| Crystal | Symmetry | Case | Method | Remark | Substitutional energy [eV] |
|---|---|---|---|---|---|
| WMoS2Se2 | P-6m2 | Sc substituting for Mo, 1 in 4 | r2SCAN+rVV10 | doubtful: it includes the strain energy of another functional's geometry | -0.06 |
| Ta₅Si₃ | Fmmm | Sb_Si (9-fold site), 1/12 substitution | PET-MAD-S 1.6 (machine-learned potential) | - | 2.90 |
| Mg₅Zn₂O₇ | C2/m | Al_Zn, 1/6 substitution | rev-vdW-DF2 | doubtful: it includes the strain energy of another functional's geometry | -1.52 |
| In₃GaTe₂Se₂ | P3m1 | Al_In (next to 1 In and 3 Se), 1/12 substitution | LDA | - | -0.33 |